Calculated properties

* glassy InGaZnO4, O atom (bonded to 1 In, 1 Ga and 1 Zn; 2.59 Å from the defect) at an O vacancy (charge +2; the missing O was bonded to 1 Ga and 2 Zn; nearest metals Zn at 1.9 Å, Ga at 2.1 Å, Zn at 2.6 Å, Zn at 2.8 Å and Zn at 3.3 Å): r²SCAN (remark: not checked against measurements; a learned potential made the glass; without the cell's charged background, about 0.2 eV higher per unit of positive charge; with the core hole its sign may differ) initial-state O 1s binding-energy shift (relative to its element's mean in the defect-free film) -0.15 eV, initial-state O 1s binding-energy shift (relative to the same atom without the defect) 0.13 eV